At the DFT (LDA) level, a neutral Tl self-interstitial in MnTl₂NaCl₆ (#87) (30-atom cell) shows a net spin moment of the cell of 13 μB and a largest spin moment on one atom of 4.457 μB.
According to BEEF-vdW, a Cd dopant on a Zn site (next to 4 Te) in Zn₃STe₂ (#21) (1 in 12) (remark: doubtful: it includes the strain energy of another functional's geometry) has a substitution energy of 0.23 eV.
According to DFT (LDA), a sheet of SnHf₂Se₆ (#162) (2 layers) has an electron affinity of 5.92 eV.
At the rev-vdW-DF2 level, a vanadium dopant on a Mo site (next to 2 Mo, 6 Si and 4 Ta) in TaMo₂TiSi₄ (#25) (1 in 8) shows a density of states within about 0.4 eV of the Fermi level of 0.504 states/eV per atom.